Crystal & Case & Theory & Remark & NQCC C_Q for ¹⁷O [MHz] \\
\hline
amorphous InGaZnO4 (cooled at 270 K/ps) & O atom (bonded to 2 Ga and 2 Zn; 3.97 Å from the defect) at an O vacancy (charge +2; the missing O was bonded to 3 In and 1 Zn; nearest metals In at 1.8 Å, Zn at 2.2 Å, In at 2.4 Å, In at 2.6 Å and Zn at 3.3 Å) & LAK on r2SCAN geometries & such values missed their lab check; a learned potential made the glass; includes a lasting rearrangement of the glass & -2.86 \\